Computed values

hydroxylated m-ZrO2(-111) at a bridging OH coverage of 4.5 nm⁻², C atom (bonded to 2 H, C and Si) of intact adsorbed Si(nPr)Cl3, surface coverage 0.75 nm⁻² by r²SCAN ΔSCF on r²SCAN+rVV10 geometries (remark: not checked against measurements; partly dissociated, with a bond stretched by over 18%; at best metastable, as a reacted form is lower; a bond of the surface opens) -> core-level C 1s binding-energy shift (relative to C bonded to 2 H, C and Si in gaseous Si(nPr)Cl3) -2.34 eV, initial-state part of the C 1s shift (relative to C bonded to 2 H, C and Si in gaseous Si(nPr)Cl3) -1.19 eV, final-state (screening) part of the C 1s shift (relative to C bonded to 2 H, C and Si in gaseous Si(nPr)Cl3) -1.15 eV
HfO2(001) (monoclinic, clean surface), C atom (bonded to 3 H and Si; one of 3 alike) of intact adsorbed SiHMe3, surface coverage 0.95 nm⁻² by HSE06 ΔSCF on r²SCAN+rVV10 geometries (remark: not checked against measurements; the surface is metastable, as it has a lower form; at best metastable, as a reacted form is lower) -> core-level C 1s binding-energy shift (relative to C bonded to 3 H and Si in gaseous SiHMe3) 0.02 eV
C in Fd-3m, complex of substitutional B and substitutional S (B_C–S_C), charge -1, atom: C with 3 C at 1.53 to 1.54 Å and 1 B at 1.55 Å, 1.5 Å from the defect by HSE06 ΔSCF on r²SCAN geometries (remark: such values missed their lab check; one k-point can split like atoms by about 0.3 eV) -> binding-energy shift of the C 1s photoemission peak from its position in the defect-free material -2.02 eV
hydroxylated α-Al2O3(1-102) surface with 4.1 terminal and 4.1 bridging OH groups per nm², C atom (bonded to O and 2 C; one of 2 alike) of intact adsorbed acetylacetone (enol), surface coverage 0.82 nm⁻² by HSE06 ΔSCF on r²SCAN+rVV10 geometries (remark: not checked against measurements; at best metastable, as a reacted form is lower; less sure, as electrons probably drifted into a level that the hole pulls down) -> ΔEB(C 1s) relative to C bonded to O and 2 C in the free Hacac molecule, C–O 1.25 Å, C–C 1.43–1.50 Å -0.24 eV
pristine Ta(110), C atom (in C6H18N3Si; bonded to 3 H and N; 3.9 Å above the adsorbate-free surface's top heavy atom) of reacted SiH(NMe2)3 (split into C6H18N3Si (on Ta) and H (on Ta)), surface coverage 0.81 nm⁻² by r²SCAN ΔSCF on r²SCAN+rVV10 geometries (remark: not checked against measurements; other products may be lower) -> chemical shift ΔEb of the C 1s core level, vacuum-referenced by adding the adsorbate-free surface's work function, relative to C bound to 3 H and N in an isolated HSi(NMe2)3 molecule -0.55 eV, initial-state part of the C 1s shift (relative to C bonded to 3 H and N in gaseous SiH(NMe2)3, after adding the adsorbate-free surface's work function) 1.20 eV, final-state (screening) part of the C 1s shift (relative to C bonded to 3 H and N in gaseous SiH(NMe2)3, after adding the adsorbate-free surface's work function) -1.75 eV
(101)-oriented α-cristobalite SiO2 with a single-silanol surface concentration of 4.9 × 10¹⁴ cm⁻², C atom (in C12H34HfN4; bonded to 3 H and N; C-N 1.48 Å; one of 3 alike) of reacted Hf(NEtMe)4 (turned into C12H34HfN4 (with H2 from the slab, on O)), surface coverage 0.61 nm⁻² by PBEsol ΔSCF on r²SCAN+rVV10 geometries (remark: not checked against measurements; other products may be lower) -> C 1s core-level shift (CLS) vs. C bonded to 3 H and N in gas-phase TEMAH, averaged over 4 such atoms 0.58 eV
SiO2/4H-SiC stack with (0001) and (000-1) interfaces (model 4), C atom (bonded to 1 N at 1.43 Å and 3 C at 1.64 to 1.69 Å; bonded to the added N; 0.9 Å into the 4H-SiC from the interface at the Si face (0001) of 4H-SiC) at a regular C-C bond with added NH (charge 0; 0.1 Å into the 4H-SiC from the interface at the Si face (0001) of 4H-SiC) in a stack by HSE06 ΔSCF (remark: atoms' shifts narrowly missed their lab check; one small model of the interface; a bond of the stack has broken; the named bond stays whole, and another breaks) -> XPS binding-energy shift of C 1s from the same atom's defect-free value 0.89 eV
hydroxyl-covered hexagonal La2O3(0001) bearing 10.0 OH groups per square nanometer, C atom (in C8H24N4Ta; bonded to 3 H and N; one of 8 alike) of the adsorbed product of the step O-H* + Ta(NMe2)5 → O-Ta(NMe2)4* + HNMe2, surface coverage 0.83 nm⁻² by PBEsol ΔSCF on r²SCAN+rVV10 geometries (remark: not checked against measurements; one of several forms of this termination; the surface is metastable, as it has a lower form; the product may have lower forms; a little less sure, as it converged slowly) -> ΔEB(C 1s) relative to C bonded to 3 H and N in the free Ta(NMe2)5 molecule -1.35 eV